DFT results

Crystal & Symmetry & Functional & Remark & Result \\
\hline
VHf$_{2}$S$_{2}$Se$_{4}$ & P3m1 & MS1 & doubtful: it includes the strain energy of another functional's geometry & formation energy per atom -1.17 eV atom⁻¹ \\
Cs2MnF4 & I4/mmm & DFT-PBEsol & - & magnetic moment 0.00 μ_B/atom \\